DFT results

*CH2CHCH(CH2)O → *CH2CCH(CH2)O + *H over Ir(100) by RPBE//rev-vdW-DF2 -> energy barrier for the surface reaction from the adsorbed initial state 0.50 eV